DFT results

Q: What does r2SCAN+D3(BJ) give for Au3SF2 (Immm) (+0.8% uniaxial strain along [100])?
A: The volume is 17 Å3/atom.